Q: What does r²SCAN give for 121Sb Mössbauer spectroscopy of Zr5GaSb2 (zirconium gallium antimonide) in I4/mcm, No. 140?
A: The Sb isomer shift δ (vs. InSb) is 2.22 mm/s, the Sb quadrupole interaction eQV_zz is -5.40 mm/s, the EFG Vzz (Sb) is 12.3 ×10²¹ V/m² and the ηQ(Sb) is 0.88.

Q: What does r²SCAN give for Sr3GdRhO6 in R-3c?
A: The spin splitting between the valence band edges is 0.04 eV and the absolute difference between majority- and minority-spin CBM energies is 0.01 eV.